Calculated properties

- aqueous species SiH(OH)2–OSiH3, before the bond indicated by the dash is attacked: ωB97M-V/SMD//B3LYP-D4 WBI of the Si–O bond to the leaving group 0.73, IAO charge on the central Si atom 1.71 e, IAO atomic charge on the departing O atom -1.02 e, E_HOMO -11.179 eV, LUMO level (possibly a diffuse orbital) 0.828 eV
- first saddle point along the Si–O bond-breaking path for Si(OSiH3)2Cl-OSiH3 (SiO2 cluster model) + HF + H3O⁺ in water, 3 further explicit waters, etchant at 1 mol/L, its parts already together, associative path; at this point: Si-F forms and H transfer: ωB97M-V/SMD//B3LYP-D4 WBI of the Si–O bond to the leaving group 0.76, IAO charge on the central Si atom 1.76 e, IAO atomic charge on the departing O atom -1.00 e, Wiberg index for the partially formed Si-F bond 0.21
- second transition state in the aqueous cleavage of the Si-O bond of Si(OH)2-O in the ring Si(OH)2O(Si(OH)2O)2 (a cluster model of strained SiO2) by water, 3 further explicit waters, in pure water, associative path; at this point: Si-O breaks and H transfer: ωB97M-V/SMD//B3LYP-D4 WBI of the Si–O bond to the leaving group 0.41, IAO charge on the central Si atom 1.88 e, IAO atomic charge on the departing O atom -0.95 e
- TS2 for Si–O cleavage in SiF3-OSi(OH)3 (SiO2 cluster model) by H3PO4 + H3O⁺ in water, 3 further explicit waters, etchant at 1 mol/L, its parts already together, associative path; at this point: Si-O forms: ωB97M-V/SMD//B3LYP-D4 WBI of the Si–O bond to the leaving group 0.62, IAO charge on the central Si atom 2.01 e, IAO atomic charge on the departing O atom -1.03 e, Wiberg index for the partially formed Si-O bond 0.07
- the second transition state in the aqueous cleavage of the Si-O bond of Si(OSiH3)2Cl-OSiH3 (a cluster model of SiO2) by HF2⁻, 3 further explicit waters, etchant at 1 mol/L, associative path; at this point: H transfer: ωB97M-V/SMD//B3LYP-D4 WBI of the Si–O bond to the leaving group 0.46, IAO charge on the central Si atom 1.81 e, IAO atomic charge on the departing O atom -0.90 e
- the first transition state in the aqueous cleavage of the Si-O bond of Si(OH)3-OC2H5 (a cluster model of deposited SiO2) by acid hydrolysis with H3O⁺, 3 further explicit waters, etchant at 1 mol/L, associative path; at this point: Si-O forms and H transfer: ωB97M-V/SMD//B3LYP-D4 WBI of the Si–O bond to the leaving group 0.53, IAO charge on the central Si atom 1.91 e, IAO atomic charge on the departing O atom -0.60 e, Wiberg index for the partially formed Si-O bond 0.23
- the intermediate in the aqueous cleavage of the Si-O bond of Si(OSi(OH)3)(OH)2-OSi(OH)3 (a cluster model of SiO2) by F⁻, 3 further explicit waters, etchant at 1 mol/L, associative path; at this point: adduct: ωB97M-V/SMD//B3LYP-D4 WBI of the Si–O bond to the leaving group 0.54, IAO charge on the central Si atom 1.91 e, IAO atomic charge on the departing O atom -1.05 e, Wiberg bond order of the new Si–F bond 0.48
- third transition state in the aqueous cleavage of the Si-O bond of Si(OSiH3)F2-OSiH3 (a cluster model of SiO2) by NH2OH (by its O), 3 further explicit waters, etchant at 1 mol/L, associative path; at this point: 3 H transfers: ωB97M-V/SMD//B3LYP-D4 WBI of the Si–O bond to the leaving group 0.54, IAO charge on the central Si atom 1.87 e, IAO atomic charge on the departing O atom -1.02 e
- second transition state in the aqueous cleavage of the Si-O bond of Si(OH)2F-OSiH3 (a cluster model of SiO2) by OH⁻ with N(CH3)4⁺, 3 further explicit waters, etchant at 1 mol/L, its parts already together, associative path; at this point: Si-O breaks: ωB97M-V/SMD//B3LYP-D4 WBI of the Si–O bond to the leaving group 0.21, IAO charge on the central Si atom 1.93 e, IAO atomic charge on the departing O atom -1.06 e
- third transition state in the aqueous cleavage of the Si-O bond of Si(OH)2F-OSiH3 (a cluster model of SiO2) by HF with H3PO4, 3 further explicit waters, etchant at 1 mol/L, its parts already together, associative path; at this point: Si-O breaks: ωB97M-V/SMD//B3LYP-D4 WBI of the Si–O bond to the leaving group 0.12, IAO charge on the central Si atom 2.04 e, IAO atomic charge on the departing O atom -0.89 e
- first transition state in the aqueous cleavage of the Si-O bond of Si(OH)-O at a corner of the cube Si8O12, whose other corners bear H (a cluster model of SiO2) by HF, 3 further explicit waters, etchant at 1 mol/L, associative path; at this point: Si-F forms: ωB97M-V/SMD//B3LYP-D4 WBI of the Si–O bond to the leaving group 0.71, IAO charge on the central Si atom 1.92 e, IAO atomic charge on the departing O atom -1.00 e, Wiberg index for the partially formed Si-F bond 0.18
- the second intermediate in the aqueous cleavage of the Si-O bond of Si(OH)3-OAl(OH)2(H2O) (a cluster model of a silicate of Al) by acid hydrolysis with H3O⁺, 3 further explicit waters, etchant at 1 mol/L, associative path; at this point: adduct: ωB97M-V/SMD//B3LYP-D4 WBI of the Si–O bond to the leaving group 0.36, IAO charge on the central Si atom 1.90 e, IAO atomic charge on the departing O atom -0.86 e
- first transition state in the aqueous cleavage of the Si-O bond of Si(OH)2-O in the ring Si(OH)2O(SiH2O) (a cluster model of strained SiO2) by water, 3 further explicit waters, in pure water, associative path; at this point: Si-O forms: ωB97M-V/SMD//B3LYP-D4 WBI of the Si–O bond to the leaving group 0.63, IAO charge on the central Si atom 1.91 e, IAO atomic charge on the departing O atom -1.02 e, Wiberg index for the partially formed Si-O bond 0.11
- third intermediate in the aqueous cleavage of the Si-O bond of SiF3-OB(OH)2 (a cluster model of borosilicate glass) by HF2⁻, 3 further explicit waters, etchant at 1 mol/L, associative path; at this point: adduct: ωB97M-V/SMD//B3LYP-D4 WBI of the Si–O bond to the leaving group 0.33, IAO charge on the central Si atom 2.00 e, IAO atomic charge on the departing O atom -0.71 e
- first intermediate in the cleavage of the Si–O bond of the SiO2 cluster model SiF3-OSi(OH)F2 by HF2⁻ in water, 3 further explicit waters, etchant at 1 mol/L, associative path; at this point: adduct: ωB97M-V/SMD//B3LYP-D4 WBI of the Si–O bond to the leaving group 0.65, IAO charge on the central Si atom 2.06 e, IAO atomic charge on the departing O atom -1.03 e
- third transition state in the aqueous cleavage of the Si-O bond of Si(OH)3-OAl(OH)3⁻ (a cluster model of a silicate of Al) by water (helped by H3PO4), 3 further explicit waters, etchant at 1 mol/L, associative path; at this point: Si-O breaks: ωB97M-V/SMD//B3LYP-D4 WBI of the Si–O bond to the leaving group 0.23, IAO charge on the central Si atom 1.90 e, IAO atomic charge on the departing O atom -0.91 e